Calculated properties

rhombohedral SrZrBi2 (R-3m, rhombohedral) by r2SCAN+rVV10 => interband ε2 (0.5 eV) 4.8, interband ε2 (0.75 eV) 20, interband ε2 (1 eV) 24, interband ε2 (1.25 eV) 22, interband ε2 (1.5 eV) 18, interband ε2 (2 eV) 8.1
rhombohedral Sc4NiRh2 (R-3m, rhombohedral) by r²SCAN => interband ε2 (0.5 eV) 36, interband ε2 (0.75 eV) 32, interband ε2 (1 eV) 36, interband ε2 (1.25 eV) 28, interband ε2 (1.5 eV) 23, interband ε2 (2 eV) 13
RbZn13 (Fm-3c) by r²SCAN => interband ε2 (3 eV) 17, interband ε2 (5 eV) 3.3
Y2TaIr3 (P63/mmc) by r²SCAN => interband ε2 (0.5 eV) 76, interband ε2 (0.75 eV) 36, interband ε2 (1 eV) 21, interband ε2 (1.25 eV) 23, interband ε2 (1.5 eV) 21, interband ε2 (2 eV) 23
tetragonal Zr3TlIn2 (P4/mmm, tetragonal) by r²SCAN => interband ε2 (3 eV) 17, interband ε2 (5 eV) 12
tetragonal CaCu9Sn2 (P4/mbm, tetragonal) by r²SCAN => interband ε2 (0.5 eV) 95, interband ε2 (0.75 eV) 87, interband ε2 (1 eV) 58, interband ε2 (1.25 eV) 34, interband ε2 (1.5 eV) 28, interband ε2 (2 eV) 24
ZrPd7Sn2 (I4/mmm) by r²SCAN => interband ε2 (3 eV) 13, interband ε2 (5 eV) 7.1
tetragonal SrPd4Si4 (I4/m, tetragonal) by r²SCAN => interband ε2 (0.5 eV) 11, interband ε2 (0.75 eV) 9.2, interband ε2 (1 eV) 8.5, interband ε2 (1.25 eV) 9.2, interband ε2 (1.5 eV) 11, interband ε2 (2 eV) 16